First-principles data

1. Bi2S3 (P6_3mc): r²SCAN ε∞ (r2SCAN) 11.29 [measured: Bi2S3 (orthorhombic, Pnma): electronic permittivity 10.9]
2. TaSi2 (I4/mmm): r²SCAN+rVV10, from the optical spectrum Drude plasma energy ħω_p 5.87 eV [measured: TaSi2 (P6222): plasma energy 2.6 eV (optical)]
3. Sr2PdO3 (Immm): a calculation of effective masses (r²SCAN on HSE06's structure, without spin-orbit coupling) mean hole effective mass mh* 1.72 m₀, electron density-of-states effective mass 2.13 m₀, minimum directional electron effective mass 0.18 m₀, electron effective mass in the heaviest direction 14.94 m₀, splitting between the lowest and next conduction bands at the conduction band minimum 2.89 eV, hole DOS mass 6.36 m₀
4. RbAsSe2 (Cc): r²SCAN+rVV10 D_calc 3.96 g cm⁻³, ΔE vs. competing phases 23 meV/atom, cohesive energy of the solid 3.02 eV atom⁻¹
5. LiCoNbS4 (P3m1): r²SCAN (remark: the magnetic order is undecided) magnetization M 0.1 Bohr magnetons per atom
6. AgZn3 (P63/mmc): PBEsol, fully quasi-harmonic direction-averaged CLTE (PBEsol, full QHA, T = 300 K) 26.7 ×10⁻⁶ K⁻¹
7. Ca3Au4Zn2Ga5 (Immm): r²SCAN magnetization M 0.0 Bohr magnetons per atom
8. ilmenite CdSnO3 (R-3): HSE06 theoretical band gap 2.8 eV [measured: band gap 3.07 eV (ilmenite)]
9. NaMgPO4 (Pca21): r²SCAN, of the electrons alone, at long wavelengths refractive index anisotropy (Δn) 0.003, refr. index 1.497
10. PaPS (P2_1/c): DD-r²SCANH with spin-orbit coupling theoretical band gap 0.9 eV
11. La2AgSBr5 (Cm), temperature: 300: r²SCAN r2SCAN-BTE phonon thermal conductivity at 300 K, maximised over all directions 1.38 W/(m K), average lattice thermal conductivity κL at 300 K without isotope scattering (Boltzmann transport equation, r2SCAN) 0.92 W/(m K), r2SCAN BTE 4ph share of heat-carrying phonon scattering at T = 300 K 10 %, κ-weighted median phonon MFP (r2SCAN, BTE, 300 K) 17.2 nm
12. chalcopyrite ZnSnP2: r²SCAN with independent particles and r²SCAN's gap, at long wavelengths independent-particle birefringence Δn in the long-wavelength limit 0.024, zero-frequency IPA refractive index n(0) 3.29
13. SmRh3B2 (P6/mmm): linear response in r²SCAN dimensionless e-ph coupling constant 0.72
14. BaSbTe3F (P4/nmm): r²SCAN+rVV10 formation enthalpy -1.3 eV atom⁻¹
15. TlBi(IO3)4 (Cc): r²SCAN+rVV10 theoretical band gap 3.0 eV
16. Sr3BiBr3 (Pm-3m): r²SCAN+rVV10 electron density-of-states effective mass 1.18 m₀, minimum directional electron effective mass 0.49 m₀, electron effective mass in the heaviest direction 0.49 m₀, splitting between the lowest and next conduction bands at the conduction band minimum 0.00 eV, hole DOS mass 0.92 m₀, minimum eigenvalue of the hole effective-mass tensor 0.45 m₀
17. tetragonal Bi4Ti3O12: at 0 K, the Pockels tensor largest linear electro-optic coefficient at constant strain 0.00 pm/V, maximum clamped EO figure of merit n³r/εr (εr in the field direction) 0.00 pm/V, clamped Pockels figure of merit n³r maximised over direction 0.0 pm/V
18. K2TeI4 (P4/mmm): r²SCAN+rVV10 mean atomic volume 43 Å3/atom
19. ordered Cs1.5Rb0.5O (R-3m): HSE06 theoretical band gap 2.0 eV
20. PtSnS (R3): r²SCAN+rVV10 electron density-of-states effective mass 1.45 m₀, minimum directional electron effective mass 0.70 m₀, electron effective mass in the heaviest direction 0.98 m₀, splitting between the lowest and next conduction bands at the conduction band minimum 0.18 eV, hole DOS mass 2.36 m₀, minimum eigenvalue of the hole effective-mass tensor 0.46 m₀
21. CeThN2Te (I4mm), temperature: 300: Boltzmann equation in PET-OMat, on a structure that the potential relaxed and DFT didn't direction-averaged lattice thermal conductivity at 300 K from the phonon BTE with a machine-learning interatomic potential 8.22 W/(m K), BTE-calculated κ_latt in the direction of easiest heat flow at 300 K (ML interatomic potential) 11.31 W/(m K), lattice thermal conductivity along the least conductive direction at 300 K (BTE, machine-learned potential) 2.04 W/(m K), κph anisotropy ratio (max/min, 300 K, MLFF + BTE) 5.55, orientation-averaged phonon thermal conductivity at 300 K excluding phonon-isotope scattering (BTE with MLIP force constants) 8.38 W/(m K), mean relative phonon linewidth at 300 K (BTE, machine-learning potential) 1.3 %
22. Hg8Sb3O4F15 (P-1): r²SCAN mean atomic volume 18 Å3/atom
23. SbN2F7 (Cm): r²SCAN+D4 magnetization M 0.0 Bohr magnetons per atom
24. MgCu4P2 (R-3m): r²SCAN magnetization M 0.0 Bohr magnetons per atom
25. Li6BeO4 (P-4m2): HSE06 theoretical band gap 6.8 eV
26. Ca2Pd3Ga (R-3m): PBEsol room-temperature resistivity 14 uOhm cm
27. SrNi2Si2 (I4/mmm): PBE theoretical band gap 0.0 eV
28. Ir2ZnAl (P4/mmm): r²SCAN mean atomic volume 13 Å3/atom
29. K3TlCl4 (Pm-3m): an optimally tuned hybrid (PBE-based) SR exact-exchange weight from optimal tuning 45.0 %, quadratic spread of the Wannier function used to tune the functional 3.28 Å²
30. SrHg2In2 (I4/mmm): r²SCAN mean atomic volume 27 Å3/atom
31. SrBrCl (P4/nmm): r²SCAN magnetization M 0.0 Bohr magnetons per atom
32. TlCuBe2Te4 (I-42m): r²SCAN magnetization M 0.0 Bohr magnetons per atom